DFT results

crystal  space group  case  method  result
Ca1 Cu8 Ir8 O48 Sr15  I4̄  -  r2SCAN+U  shear modulus 53 GPa; Young's modulus 140 GPa
Ba3 Ir1 O5  Immm  -  HSE06  calculated band gap Eg 1.32 eV
O16 Pt3 S4 Ti1  P1  -  HSE06  calculated min. direct gap 2.75 eV
Ag1 Ba2 Te4  P4̄m2  (110) facet  r2SCAN  surface formation energy 0.42 J/m2